DFT results

In3AsSe6 (P-1) by strained cells' levels (r²SCAN, without spin-orbit coupling) → hole deformation potential Ξh 1.5 eV